First-principles data

Task: estimate the HSE06 on r²SCAN geometries result for an In atom (bonded to 5 O; to 6 O without the defect; 2.29 Å from the defect) at an O vacancy (charge 0; the missing O was bonded to 3 In and 1 Zn; nearest metals Zn at 1.6 Å, In at 1.6 Å, In at 2.3 Å, In at 2.5 Å and Ga at 3.6 Å) in InGaZnO₄ (amorphous) (remark: such values missed their lab check, which had only other elements; a learned potential made the glass).
Answer: ¹¹⁵In NMR quadrupolar coupling parameter C_Q 220 MHz